bare Ir(111) surface, ordered monolayer of the carboxylic acid C12H25NO2 (R-COOH → RCOO* + ½ H2, R = 11-aminoundecyl), surface density 3.93 molecules per nm², 1 in each cell | r2SCAN+rVV10 on rev-vdW-DF2 geometries (remark: this kind of calculation missed its lab check; such changes were mostly too negative) | overlayer-induced change in work function ΔW: -2.87 eV
bare β-Ga2O3(010), ordered monolayer of C6H6O (R-OH → RO* + H*, R = phenyl, H* on a surface anion), 4.37 molecules per nm², 3 per cell | rev-vdW-DF2 (remark: this kind of calculation missed its lab check; such changes were mostly too negative) | work function change upon coating (vacuum level shift, no band bending): -0.90 eV
bare monoclinic ZrO2(-111), ordered monolayer of the thiol C6H5F9S (R-SH → RS* + H*, R = 1H,1H,2H,2H-perfluorohexyl, H* on a surface anion), 3.38 molecules per nm², 3 per cell | rev-vdW-DF2 (remark: this kind of calculation missed its lab check; such changes were mostly too negative; protons moved, so the layer isn't quite the equation's product) | work function change upon coating (vacuum level shift, no band bending): 0.14 eV
bare Pd(111) surface, ordered monolayer of the phosphonic acid C8H19O3P (R-PO(OH)2 → RPO3H* + ½ H2, R = octyl), surface density 4.36 molecules per nm², 2 in each cell | BEEF-vdW on rev-vdW-DF2 geometries (remark: this kind of calculation missed its lab check; r2SCAN+rVV10's magnetism here may be an artefact; such changes were mostly too negative) | overlayer-induced change in work function ΔW: -1.11 eV
pristine (100) face of MgO, ordered monolayer of the phosphonic acid C10H6F17O3P (R-PO(OH)2 → RPO3H* + H*, R = 1H,1H,2H,2H-perfluorodecyl, H* on a surface anion), surface density 2.84 molecules per nm², 1 in each cell | BEEF-vdW on rev-vdW-DF2 geometries (remark: this kind of calculation missed its lab check; such changes were mostly too negative) | work function change upon coating (vacuum level shift, no band bending): 1.23 eV
bare Au(111) surface, ordered monolayer of the carboxylic acid C7HF5O2 (R-COOH → RCOO* + ½ H2, R = pentafluorophenyl), surface density 2.75 molecules per nm², 1 in each cell | BEEF-vdW on rev-vdW-DF2 geometries (remark: this kind of calculation missed its lab check; such changes were mostly too negative; without the herringbone reconstruction) | overlayer-induced change in work function ΔW: 0.76 eV
bare Ni(111) surface, ordered monolayer of the phosphonic acid C8H19O3P (R-PO(OH)2 → RPO3* + H2, R = octyl), surface density 3.21 molecules per nm², 1 in each cell | optB88-vdW on rev-vdW-DF2 geometries (remark: this kind of calculation missed its lab check; such changes were mostly too negative; noisy by about 0.05 eV) | overlayer-induced change in work function ΔW: -0.93 eV
bare Ru(0001) surface, ordered monolayer of the thiol C6HF5S (R-SH → RS* + ½ H2, R = pentafluorophenyl), surface density 2.65 molecules per nm², 1 in each cell | BEEF-vdW on rev-vdW-DF2 geometries (remark: this kind of calculation missed its lab check; such changes were mostly too negative; a ring has leant over, and binds through its carbons) | overlayer-induced change in work function ΔW: 0.53 eV